Computed values

Calculations on monoclinic Al1 As3 In5 N3 (space group Cm) with mBEEF yield a mean density of states in a window of roughly ±0.4 eV centred on E_F of 0.050 states/eV per atom.

With PBEsol, we obtain for tetragonal Ag1 Pd6 Pt1 (space group P4/mmm) a mean density of states in a window of roughly ±0.4 eV centred on E_F of 1.482 states/eV per atom.

Calculations on Si substituting for Al in TiRhCuAl (space group F-43m) (1 in 8) with rev-vdW-DF2 yield a mean density of states in a window of roughly ±0.4 eV centred on E_F of 0.670 states/eV per atom.

With WC, we obtain for substitutional zirconium on the hafnium site in cubic Hf3 N1 Zn3 (space group Fd-3m) (substituted fraction x = 1/12) a mean density of states in a window of roughly ±0.4 eV centred on E_F of 0.594 states/eV per atom.

With r2SCAN, we obtain for Ga substituting for Hg (9-fold site) in Ca5Hg3 (space group Fmmm) (1 in 12) a mean density of states in a window of roughly ±0.4 eV centred on E_F of 0.823 states/eV per atom.

Calculations on a neutral Sc-on-Ba antisite in Ba2ScHfO6 (space group Fm-3m) (30-atom cell) with HLE17 yield a mean density of states in a window of roughly ±0.4 eV centred on E_F of 0.608 states/eV per atom.

With r2SCAN, we obtain for Ga substituting for In in AgInSe2 (space group R-3m) (1 in 7) a mean density of states in a window of roughly ±0.4 eV centred on E_F of 0.279 states/eV per atom.

With LDA (VWN), we obtain for trigonal Al2 C2 Ti3 V1 (space group P-3m1) a mean density of states in a window of roughly ±0.4 eV centred on E_F of 0.467 states/eV per atom.

Calculations on Zr3Ta3NiGe2 (space group P-62m) with r2SCAN yield a mean density of states in a window of roughly ±0.4 eV centred on E_F of 0.556 states/eV per atom and a mixing enthalpy with respect to P-62m Zr6NiGe2 and P-62m Ta6NiGe2 of 114.9 meV atom⁻¹.

Calculations on substitutional aluminum on the germanium site in tetragonal Bi1 Ga1 Ge2 (space group I-42d) (substituted fraction x = 1/16) with HISS yield a mean density of states in a window of roughly ±0.4 eV centred on E_F of 0.114 states/eV per atom.

With HISS, we obtain for a neutral arsenic self-interstitial in orthorhombic As1 C1 Sc3 (space group Cmcm) (30-atom simulation cell) a mean density of states in a window of roughly ±0.4 eV centred on E_F of 0.431 states/eV per atom.

With HSE06, we obtain for a neutral Zr interstitial in Zr (space group Fm-3m) (27-atom cell) a mean density of states in a window of roughly ±0.4 eV centred on E_F of 1.133 states/eV per atom.

With PBEsol, we obtain for a neutral vacancy on the vanadium sublattice (site 3 of 7) in orthorhombic Co1 V15 (space group Cmmm) (32-atom simulation cell) a mean density of states in a window of roughly ±0.4 eV centred on E_F of 1.366 states/eV per atom.

With r2SCAN, we obtain for orthorhombic ordered Ti5Ge1.5Si1.5 (space group Amm2) a mean density of states in a window of roughly ±0.4 eV centred on E_F of 0.652 states/eV per atom.

Calculations on PdIn2 (space group Fddd) with r2SCAN yield a mean density of states in a window of roughly ±0.4 eV centred on E_F of 0.337 states/eV per atom.

With r2SCAN+D3(BJ)+SOC, we obtain for substitutional tantalum on the hafnium site in tetragonal Hf1 Ir1 Rh1 Sn1 (space group I-4m2) (substituted fraction x = 1/8) a mean density of states in a window of roughly ±0.4 eV centred on E_F of 0.473 states/eV per atom.

With r2SCAN, we obtain for substitutional manganese on the ruthenium site in cubic Cr1 Ru1 Ta2 (space group Fm-3m) (substituted fraction x = 1/8) a mean density of states in a window of roughly ±0.4 eV centred on E_F of 0.370 states/eV per atom.

With r2SCAN+D3(BJ), we obtain for Ge substituting for Ga in Mo2GaC MAX phase (space group P63/mmc) (1 in 8) a mean density of states in a window of roughly ±0.4 eV centred on E_F of 0.535 states/eV per atom.

With HSE06, we obtain for tetragonal Al1 In2 Te4 (space group I-42m) (remark: doubtful: it relaxed to a cell whose proportions differ from the given one's by over 8%) a mean density of states in a window of roughly ±0.4 eV centred on E_F of 0.300 states/eV per atom.

With v2-sregTM, we obtain for substitutional fluorine on the oxygen site in cubic Cu3 O4 Y1 (space group Pm-3n) (substituted fraction x = 1/16) a mean density of states in a window of roughly ±0.4 eV centred on E_F of 0.393 states/eV per atom.

With LDA, we obtain for neutral antisite gallium on the aluminum sublattice (next to 4 N) in triclinic Al2 As3 Ga6 N5 (space group P1) (32-atom simulation cell) a mean density of states in a window of roughly ±0.4 eV centred on E_F of 0.061 states/eV per atom.

Calculations on substitutional palladium on the platinum site (site 1 of 3) in orthorhombic Pt5 Rh1 V2 (space group Pbam) (substituted fraction x = 1/20) with PBEsol yield a mean density of states in a window of roughly ±0.4 eV centred on E_F of 1.044 states/eV per atom, a spin polarization ratio near the Fermi energy of 55.07 %, a total spin magnetic moment of the cell of 7.229 μ_B and a largest on-site spin moment of 1.173 μ_B.

Calculations on a neutral vacancy on the platinum sublattice (site 2 of 4) in tetragonal Ca2 Cu1 P3 Pt7 (space group I-4m2) (26-atom simulation cell) with r2SCAN+SOC yield a mean density of states in a window of roughly ±0.4 eV centred on E_F of 0.438 states/eV per atom.

Calculations on a neutral vacancy on the silicon sublattice (site 1 of 3) in trigonal C6 Nb2 Si3 W1 (space group P3m1) (48-atom simulation cell) with HSEsol yield a mean density of states in a window of roughly ±0.4 eV centred on E_F of 0.236 states/eV per atom.